DFT results

crystal, space group, system, functional, remark, summed spin population Σρ(N) [electrons], summed spin population Σρ(Si) [electrons]
beta-Si3N4, P63/m, "vacancy of N, charge +2, spin 1/2, on the N site with 3 Si at a mean 1.73 Å, about Cs symmetry", DD-PBE0 on HSE06 geometries, this charge is never the stable one, 0.35, 0.65